Calculated properties

compound; symmetry; theory; result
Ta3Co2Cu; P4/mmm; r2SCAN; "crystallographic density Dx 14.17 g cm⁻³; mean distance to the closest neighbouring atom 2.664 Å; unit-cell parameter a 2.777 Å; unit-cell parameter c 11.01 Å; average first-shell bond length around the Ta site 2.823 Å"
Ba₂NiPtS₆; Fm-3m, #225; TM; mean atomic volume 20.9 A^3/atom